Computed values

Crystal & Case & Functional & Remark & Spin density integrated over the atom's Voronoi cell [electrons] \\
\hline
diamond cubic silicon & substitutional Pt atom (Pt$_\text{Si}$), charge -1, spin 1/2, about C1 symmetry, nucleus: Si with 4 Si at 2.34 to 2.36 Å, 3.86 Å from the atom with the most spin & DD-PBE0 on HSE06 geometries & not the lowest state that a search found; the ground state is unsure & 0.042 \\